With HSE06-D3(BJ)//r2SCAN+rVV10, we obtain for the reaction O-[C3H9Si]* + Ru(acac)2(CO)2 → O-Ru(acac)(CO)2* + [C3H9Si]acac (Ru(acac)2(CO)2 = bis(acetylacetonato)dicarbonylruthenium) at a full inhibitor layer of (dimethylamino)trimethylsilane (bound by SiMe3(NMe2) + H* → SiC3H9* + C2H7N; 0.7 per nm²) on methylated amorphous SiO2 as a model for SiOCH, with 2.8 Si–CH3 nm⁻² and 1.4 OH nm⁻² (1.45 nm² cell) (remark: not checked against measurements; one patch of a glass that a learned potential made; the slab may have a lower form) an ETS relative to the separated reactants of 2.58 eV, a surface reaction barrier starting from the adsorbed state of 3.66 eV, a final-state energy with products adsorbed, relative to reactants at infinite separation of 1.93 eV and a reaction energy from the separated reactants to the separated products of 1.71 eV.